a collision-limit estimate on ωB97M-V//PBE0-D3(BJ) with Lindemann falloff run on gas-phase reaction SiBr3Cl → SiBr2Cl + Br (remark: not checked against measurements) finished: upper-limit log10 k (k in s⁻¹) at 300 °C with 100 Pa of N2 as bath gas = -17.1
r2SCAN+rVV10 run on amorphous SiO2 with 4.1 OH per nm², full inhibitor layer of (diethylamino)trimethylsilane (bound by SiMe3(NEt2) + H* → SiC3H9* + C4H11N), 1.45 nm² cell, 2.8 molecules per nm² (remark: one patch of a glass that a learned potential made; the slab has a lower form) finished: mean d(Si-O) of the bonds to the surface = 1.67 Å, average Bader charge on each molecule's largest adsorbed fragment = 0.87 e, Δμ per cell vs. the uninhibited surface (positive for positive end outward) = 0.54 e Å
PBE0-D3(BJ)/SMD//B3LYP-D4 with 12 explicit outer waters run on coordination of the C6H5O7³⁻ ligand to [Mg(H2O)6]²⁺ that forms [Mg(C6H5O7)(H2O)3]⁻ and liberates 3 H2O under aqueous conditions, ligand, in any protonation state: citrate (remark: the same calculation in ωB97M-V/SMD missed its lab check; the method's mean absolute error on like measurements is 2.2 log units) finished: decadic logarithm of the complexation constant at 25 °C = 13.7
HSE06 on r2SCAN geometries run on amorphous phase of InGaZnO4 (3 K/ps quench), O atom (bonded to 2 Ga and 2 Zn; 3.44 Å from the defect) at an O vacancy holding one H (charge -1; as H on metal; the missing O was bonded to 2 In and 1 Ga; nearest metals Ga at 1.5 Å, In at 1.8 Å, In at 2.3 Å, Zn at 3.1 Å and Zn at 3.2 Å) (remark: such values missed their lab check; a learned potential made the glass; it may ionize in a larger cell; metals trap two of the electrons, and in HSE06 such forms are almost never as stable as charge +1) finished: C_Q(¹⁷O) = 3.51 MHz
PBEsol run on tetragonal (P42/nmc) HfO2 with Zr on 25% of the cation sites, stress-free, one quasi-random Hf24Zr8O64 cell finished: shortest cell edge in the pseudocubic setting = 5.051 Å, intermediate axis length of the pseudocubic unit cell = 5.051 Å, largest of the three pseudocubic cell lengths = 5.170 Å
r2SCAN run on Pca21-phase Hf0.5Zr0.5O2 doped with 3.12% Gd and 3.12% Ga (cation-site basis) and containing 1.56% compensating O vacancies (O-site basis), stress-free, one quasi-random Hf15Zr15GdGaO63 cell, single domain, axis 1 the long one and 3 along the polarization as counted from fluorite (remark: not checked against measurements) finished: piezoelectric coefficient d33 = -1.3 pm/V, piezoelectric coefficient d31 = -3.3 pm/V, piezoelectric coefficient d32 = -2.2 pm/V, piezoelectric coefficient d15 = -2.8 pm/V, piezoelectric coefficient d24 = 10.0 pm/V, effective piezoelectric coefficient d33,f of a clamped film along c = -2.90 pm/V
ωB97M-V//ωB97X-D3(BJ) run on gas-phase dissociative electron attachment e⁻ + MgEt(OH) → MgEt⁻ + OH (remark: not checked against measurements) finished: thermodynamic energy threshold E_thr at 0 K = 3.87 eV
r2SCAN run on amorphous In-Ga-Zn oxide (In:Ga:Zn = 4:2:3), O atom (bonded to 1 In and 3 Zn; 3.33 Å from the defect) at interstitial H (charge -1; as a hydroxyl; nearest metals Zn at 2.3 Å, Zn at 2.5 Å, Zn at 2.7 Å, In at 2.7 Å and In at 2.8 Å) (remark: not checked against measurements; a learned potential made the glass; it may ionize in a larger cell; metals trap two of the electrons, and in HSE06 such forms are almost never as stable as charge +1; without the cell's charged background, about 0.2 eV higher per unit of positive charge; with the core hole its sign may differ) finished: O 1s binding energy shift in the initial-state approximation, relative to the O mean in the pristine film = -0.29 eV, initial-state ΔBE(O 1s) vs. the same atom without the defect = 0.21 eV
HSE06 run on P21/c monoclinic Hf0.5Zr0.5O2 with 6.25% Al and 3.12% Ge cation-site substitution and 1.56% compensating O-site vacancies, stress-free, one quasi-random Zr15Hf14Al2GeO63 cell (remark: not checked against measurements) finished: theoretical band gap (counting any defect levels) = 5.25 eV
PBEsol run on AlN (wurtzite), Y content 16.7% of cation sites, stress-free, one quasi-random Al40Y8N48 cell (remark: not checked against measurements) finished: unit-cell parameter a = 3.230 Å, unit-cell parameter c = 5.072 Å
CCSD(T)//ωB97X-D3(BJ) run on reaction SeO2F2(g) + e⁻ → SeOF2⁺(g) + O⁻(g) + e⁻ (remark: not checked against measurements) finished: thermodynamic energy threshold E_thr at 0 K = 12.80 eV
r2SCAN+rVV10 run on porous organosilicate glass (SiCOH) with two methyl groups to three Si (modelled as Si27C18O45H54), reaction Si-O + NH3 → Si-NH2 + H-O of one molecule with one Si-O bond, at one 1.63 Å bond picked as typical, with the attacked Si bonded to 4 O, and the leaving O to 2 Si at an angle of 137° to the bond (remark: not checked against measurements; the glass is a bond-switching model) finished: relative energy ΔE of the reactant complex (free gas + empty glass = 0) = 0.14 eV
transition-state theory with Eckart tunneling on CCSD(T)//ωB97X-D3(BJ) run on gas-phase formation of RhH(CO)2 and SiHCl3 from RhCl(CO)2 and SiH2Cl2 via ligand exchange (remark: not checked against measurements; overstated, as the saddle lies below the reactants; its basis overbinds saddles with such heavy atoms, so the barrier is probably too low) finished: log10 of the bimolecular rate constant in cm³/(molecule·s) at 100 °C (high-pressure limit) = -9.7, log10 of the bimolecular rate constant in cm³/(molecule·s) at 200 °C (high-pressure limit) = -10.4, log10 of the bimolecular rate constant in cm³/(molecule·s) at 300 °C (high-pressure limit) = -11.2, log10 of the bimolecular rate constant in cm³/(molecule·s) at 400 °C (high-pressure limit) = -11.7
HISS run on N on O's site in amorphous Ga-Zn oxide (Ga:Zn = 2:1), at an O site originally bonded to Ga at 1.89 Å, Ga at 1.93 Å, Ga at 1.96 Å (remark: a learned potential made the glass; not checked against measurements, and a related check on crystals missed; a single hole may be bound too weakly; one site in one model; includes a lasting rearrangement of the glass) finished: correlation energy U including structural relaxation = -0.05 eV
PBE0-D3(BJ) run on the gas-phase reaction Si(OH)(OtBu)3 → Si(OH)2(OtBu)2 + Me2C=CH2 (remark: not checked against measurements) finished: reaction enthalpy ΔHr at T = 298 K = 68.1 kJ mol⁻¹, reaction entropy ΔSr (298 K, 1 bar) = 190 J/(mol K)
r2SCAN on r2SCAN+rVV10 geometries run on adsorbate-free W(110), Cl atom (bonded to 3 W of the surface; one of 2 alike) of reacted AlCl3 (split into AlCl (on W) and 2 × Cl (on W)), coverage 0.88 per nm² (remark: other products may be lower) finished: atoms-in-molecules (AIM) charge on Cl in the ground state = -0.62 e, atoms-in-molecules (AIM) charge on Cl with the core vacancy present and its charge counted = -0.12 e, adsorbate's uptake of Bader electrons in response to core ionisation (overstates the charge transfer) = 0.53, full span of initial-state Cl 2p3/2 XPS shifts within the set of like atoms (highest − lowest) = 0.07 eV